rhombohedral Li₂VBiO₆ [R3, rhombohedral]
functional: revPBE
average volume per atom: 12.1 A^3/atom